Computed values

Crystal, Space group, Method, Remark, Formation energy from the elements [eV atom⁻¹], observed
Hf2ZrPd3Zn6, Imm2, HSE06, -, -0.50, -
Rh2Ni4In2BC, I4/mmm, SevenNet-l3i5 (machine-learned potential), -, -0.20, -
tungsten titanium carbide (W3TiC4), P-6m2, HSE06, doubtful: it includes the strain energy of another functional's geometry, -0.21, -
As2C2HfTi3, P3m1, PBEsol, -, -0.98, -
Sc2S3, Fddd, r2SCAN, -, -2.24, "formation enthalpy -1171.5 kJ/mol, or -2.4284 eV/atom (298 K)"
Ba2AgAu4Bi3 intermetallic, P-4m2, PBEsol, -, -0.48, -
InGa2AlAs4, R3m, SevenNet-0 (machine-learned potential), -, -0.34, -
Ge4SSe3, Cm, PET-OMat-S (machine-learned potential), -, -0.18, -
CdNSSe2, P-1, rVV10, -, 0.17, -
cadmium zinc indium oxide (CdZn2In2O6), R3m, r2SCAN, -, -1.57, -
LiZr3, P63/mmc, SG4, -, 0.25, -
Ru5NiAl6 intermetallic, P4/mmm, r2SCAN, -, -0.72, -
ZrRuCoGa intermetallic, F-43m, HSE06, -, -0.57, -
NbCoP, P-62m, r2SCAN, -, -0.80, -
GeSi3Ta3Te4Zr, Cm, r²SCAN+D3(BJ), -, -0.52, -
Sr4Cd intermetallic, Pm-3m, r2SCAN, -, -0.03, -
barium nickel silver arsenide (Ba2NiAgAs2), P-6m2, r2SCAN, -, -0.83, -
Cd5SSe2Te2, P1, WC, doubtful: it includes the strain energy of another functional's geometry, -0.49, -
molybdenum tantalum niobium carbide (MoTa2NbC4), Pmmm, PBEsol, -, -0.48, -
GeK6PbSe6, Cm, PET-MAD-S 1.6 (machine-learned potential), -, -1.14, -
CoRh7 intermetallic, Fm-3m, LDA, not the ground state; doubtful, 0.04, -
BaCs2SSe3Zn2, Cm, rev-vdW-DF2, doubtful: it includes the strain energy of another functional's geometry, -1.22, -
InCu3 intermetallic, P-6m2, HSE06, -, 0.18, -
aluminum tin iodide (Al2SnI6), R3, r²SCAN+D3(BJ), -, -0.84, -
B3InP2Sb2, P3m1, PET-OMat-S (machine-learned potential), -, 0.28, -
CdS5SeZn5, P3m1, r2SCAN, -, -0.92, -
La2AuCuGe2, P3m1, PET-OMAD-S (machine-learned potential), -, -0.80, -
strontium gallium tantalum sulfide (SrGaTaS5), C2/c, r2SCAN, -, -1.33, -
lanthanum tin germanide (La4SnGe3), Cm, PBEsol, -, -0.84, -
Be3Cd3S5Te, P3m1, WC, doubtful: it includes the strain energy of another functional's geometry, -0.61, -
BaPtAl6 intermetallic, P4/mmm, r2SCAN, -, -0.54, -
In5AlP4As2, P3m1, r2SCAN, -, -0.41, -